Calculated properties

With r2SCAN meta-GGA, we obtain for ordered AgGa$_{0.5}$Al$_{0.5}$S$_2$ (I$\bar{4}$) a mean electron mass of 0.23 m_e. Calculations on B$_3$ClEu$_5$O$_9$ (C222$_1$) with r2SCAN meta-GGA yield an electrons per atom (filled shells, Eu 5d) of 0.8, a band centre from the valence band top (filled shells, Eu 5d) of -6.55 eV, an electrons per atom (filled shells, Eu 4f) of 6.9, a band centre from the valence band top (filled shells, Eu 4f) of -0.17 eV, an electrons per atom (filled shells, B 2p) of 1.0 and a band centre from the valence band top (filled shells, B 2p) of -8.09 eV. With r2SCAN meta-GGA, we obtain for GdO$_6$Pa$_2$ (Immm) a magnetisation of 0.58 T and a spin polarisation at Fermi level of -95 %. With r2SCAN+rVV10 shifted to the HSE06 gap, we obtain for PtO2 (R-3m) a refractive index at long wavelengths of 2.59, an electronic permittivity of 6.73, a refractive index at 589 nm of 2.73, a birefringence at long wavelengths of 0.621, a birefringence at 589 nm of 0.703 and a Abbe number of 16.